Computed values

Sc3Rh4 (R-3) by r²SCAN -> bare intraband plasma frequency ħω_p 2.82 eV, lowest bare plasma energy over all polarisations 2.75 eV, lowest bulk plasmon energy 10.53 eV, quasi-static Q_LSPR (−ε1/ε2) at 633 nm 0.31, solar-weighted absorptance of an optically thick sample 41 %, visible light transmission (VLT) through a 10 nm film 30 %
sodium silver copper chloride (Na2AgCuCl5) (#36) by r2SCAN+U -> electronic DOS at the Fermi energy 0.38 per eV per atom